crystal  symmetry  functional  spectral width of the transparent region above the lowest plasmon frequency [eV]  spectral width of the hyperbolic region [eV]  chroma C*  L* colour parameter  CIE a*  CIE b*
Ca₂Y₃Te₄F₂  P-3m1  r2SCAN+rVV10  0.44  0.39  19  36  14  -12
AlTi4Si2N8  R3m  r2SCAN meta-GGA  0.02  0.54  24  38  18  -16